{"compound": "trigonal WNbS₂Te₂", "space_group": "P3m1", "system": "neutral vacancy on the tellurium sublattice (next to 3 Nb), supercell size: 24 atoms, reference: pure elements", "method": "MACE-MPA-0 (machine-learned potential)", "remark": "doubtful: it includes the strain energy of another functional's geometry", "defect formation enthalpy ΔH_f [eV]": 1.35}
{"compound": "orthorhombic TiHfN", "space_group": "Cmmm", "system": "(010) facet, 15.0 Å thin film", "method": "PBEsol", "density of states N(E) averaged over approximately E_F ± 0.2 eV [states/eV per atom]": 0.752}
{"compound": "trigonal Al₂PSb", "space_group": "P3m1", "system": "(112̄0) facet, 12.3 Å thin film", "method": "HSE06@PBE", "ionisation energy [eV]": 5.11}
{"compound": "orthorhombic NbTaCN", "space_group": "Imm2", "system": "(100) facet, 4.5 Å thin film", "method": "PBEsol", "work function Φ [eV]": 3.76}
{"compound": "Ge", "system": "(111) facet, 6.7 Å film with H-terminated surfaces", "method": "r2SCAN", "EA [eV]": 3.99}
{"compound": "rhombohedral Ga₄CdAs₄S", "space_group": "R3m", "system": "(112̄0) facet, 6.0 Å thin film", "method": "PBEsol", "ionisation energy [eV]": 5.16}
{"compound": "rhombohedral Hf₄CN₃", "space_group": "R3̄m", "system": "(112̄0) facet, 4.8 Å thin film", "method": "PBEsol", "theoretical bandgap [eV]": 0.00}
{"compound": "Ga₃In₃S₃TeSe₂", "system": "sheet", "method": "LAK", "remark": "doubtful", "EA [eV]": 3.19}